Calculated properties

Calculations on Co2 Hf2 In1 Ir2 Pb1 [P4̄m2, No. 115] with GGA-PBEsol yield an energy of formation of -0.30 eV per atom.
Calculations on C22H18O2 [P-1] (at 0.5 GPa) with HSE06+D3(BJ) (remark: doubtful: the cell isn't fully relaxed) yield a theoretical band gap of 3.20 eV.